Calculated properties

[HSE06 hybrid DFT] theta-Al2O3, H_{i}–Mg_{Al}, charge -1, spin 1/2, on the Al site with 6 O at a mean 1.93 Å, about C1 symmetry (remark: this charge is never the stable one): total aluminum spin population = 0.10 electrons, total hydrogen spin population = 0.50 electrons, total magnesium spin population = 0.00 electrons, total oxygen spin population = 0.41 electrons
[HSE06 hybrid DFT] wurtzite AlN in P63mc, interstitial N next to interstitial N, charge +1, spin 1/2, about C1 symmetry: total aluminum spin population = 0.07 electrons, total nitrogen spin population = 0.93 electrons